Computed values

Calculations on Th2Ag2Zn15 in R-3m with r²SCAN yield a bulk modulus of 103 GPa.
With r²SCAN, we obtain for Ti6SnBi in Pm-3 a bulk modulus of 108 GPa.
With r2SCAN+rVV10, we obtain for Ba5Sr4Ca4 in I4/m a bulk modulus of 12 GPa.
Calculations on Y3Mg2Ru in Cmmm with r²SCAN yield a bulk modulus of 56 GPa.
With r²SCAN, we obtain for Hf2InN in P63/mmc a bulk modulus of 156 GPa.
With r²SCAN, we obtain for Ti2VSi2 in P4/mbm a bulk modulus of 154 GPa.
Calculations on BiCu4Al7O16 in P2/m with r2SCAN+U yield a bulk modulus of 181 GPa.
With r2SCAN+rVV10, we obtain for Cu2CdSiTe4 in Pmn2_1 a bulk modulus of 56 GPa.